Computed values

α-cristobalite SiO₂(101) with 4.9 Q³ silanols/nm², C atom (in C2H7NSi; bonded to 3 H and N; one of 2 alike) of the adsorbed product of the step O-SiH(NMe2)2* + H → O-SiH(NMe2)* + HNMe2 (earlier: SiH(NMe2)3 binds at O-H and loses NMe2 as HNMe2), surface coverage 0.61 nm⁻² | r²SCAN on r²SCAN+rVV10 geometries (remark: the product may have lower forms) | Bader effective charge of carbon in the ground state 0.30 e | Bader charge on core-ionised C, counting the hole's positive charge -0.78 e | gain in QTAIM electron population of the adsorbate due to the core hole (exaggerates the charge transfer) 0.09 | CLS_max − CLS_min for C 1s over like atoms (initial state) 0.27 eV